DFT results

HISS run on La-Pd-Rh compound La4Pd3Rh [No. 2], under biaxial strain of +2% in the (001) plane finished: calculated energy band gap = 0.0 eV
HSE06 run on RaBi2O6 (radium bismuth oxide) [No. 162] finished: calculated energy band gap = 2.7 eV
HSE06 run on Mg2Hg2S3Te [R3m] finished: calculated energy band gap = 0.7 eV
B3PW91 run on Ca1 La1 P1 S1 [No. 166] finished: calculated energy band gap = 3.0 eV